Simulation summary

V_O–La_Hf defect associate at the (011) wall between head-to-tail 90° domains in polar Pca2₁ HfO2, a twin that exchanges b and c, by the operation (a,c,b), charge +1, defect at (0, 0, 0) and (0.25, -0.25, -0.25) of the non-polar parent's cell, 3-fold O site, one defect per 74 Å² of wall, wall moving with oxygen staying in its cation tetrahedron / r2SCAN+rVV10 (remark: not checked against measurements; the periodic cell distorts the wall's potential step; the wall slides freely from some places; only estimated from the clean wall's barrier; uncorrected for its images' field, which can attract the wall) / overall activation energy for the domain wall to cross the defect, easier direction 0.752 eV / overall energy barrier for the domain wall to pass the defect, harder direction 0.753 eV